First-principles data

formula	symmetry	system	theory	remark	substitution energy [eV]
Sc4C2SSe	P-6m2	N substituting for C, 1 in 8	MACE-MPA-0 (machine-learned potential)	-	-2.26
orthorhombic Zn4PdPt3Ca2	C222, orthorhombic	substitutional Ag on the Zn site (AgZn) (site 2 of 3), 1 out of 12	optB88-vdW	doubtful: it includes the strain energy of another functional's geometry	0.83